{"formula": "rocksalt MgO", "case": "C_Mg, net charge -2, 2 unpaired e⁻, C relaxes off-site to a V-C_i-like complex, no scattering by free electrons or holes", "xc": "PBEsol (partly with r2SCAN force constants) + T-matrix and Boltzmann transport", "remark": "the same calculation in r2SCAN missed its lab check on dopants that give free carriers; the defect's scattering is probably a little low; leaves out scattering by the defect's spin or reorientation", "defect density threshold for 10% suppression of κph at room temperature [per cm³]": 1.2e+19, "defect density threshold for 50% suppression of κph at room temperature [per cm³]": 1.5e+20}